Computed values

A sheet of SnCdSSe was studied in HSE06 (remark: doubtful), where its electron affinity (EA) equals 3.37 eV.
Within MACE-MPA-0 (machine-learned potential), GaBPAs (space group R3m) is found to have a lowest Γ-point phonon frequency excluding acoustic modes (imaginary reported as negative) of 97.14 cm-1.